DFT results

[hybrid DFT (HSE06)] tetragonal Ba4PdP2 (space group I-42d), cobalt substitutional on palladium, 1-in-4 replacement (remark: doubtful: it includes the strain energy of another functional's geometry): substitution energy = 2.26 eV
[r2SCAN+rVV10] orthorhombic Mg3V2O8 (space group Cmce), cobalt substitutional on magnesium (site 1 of 2), 1-in-6 replacement: substitution energy = 3.82 eV
[DFT (r2SCAN)] BaCaMg (space group C2/m), Na substituting for Ca, 1 in 12: substitution energy = 0.12 eV
[DFT (LDA)] orthorhombic YSc6N7 (space group Immm), sulfur substitutional on nitrogen (site 4 of 4), 1-in-14 replacement (remark: doubtful: it includes the strain energy of another functional's geometry): substitution energy = 0.80 eV
[hybrid DFT (HSE06)] hexagonal FrScSe2 (space group P6_3/mmc), radium substitutional on francium, 1-in-8 replacement (remark: doubtful: it includes the strain energy of another functional's geometry): substitution energy = 0.02 eV
[hybrid DFT (HSE06)] TiAl3-type Pd3In (space group I4/mmm), Sn substituting for In, 1 in 8: substitution energy = -0.18 eV
[r2SCAN+rVV10] A15 Cr3Ge, nickel substitutional on chromium, 1-in-24 replacement: substitution energy = 0.65 eV
[DFT (r2SCAN)] MgZrF6 (space group Fm-3m), V substituting for Zr, 1 in 4: substitution energy = 5.09 eV
[DFT (PBEsol)] ScAl2CNO (space group R-3m), Cl substituting for O, 1 in 8: substitution energy = 4.87 eV
[SevenNet-0 (machine-learned potential)] monoclinic ordered In0.625Al0.375As (space group Cm), iron substitutional on aluminum (site 2 of 3), 1-in-6 replacement: substitution energy = 2.18 eV
[PET-OMat-S (machine-learned potential)] tetragonal Ti3Mo2Ni (space group P4/mmm), chromium substitutional on molybdenum, 1-in-8 replacement: substitution energy = 0.26 eV
[r2SCAN+SOC] trigonal ordered Cs1.5Rb0.5KBi (space group P3m1), barium substitutional on rubidium, 1-in-4 replacement (remark: doubtful: it includes the strain energy of another functional's geometry): substitution energy = -0.09 eV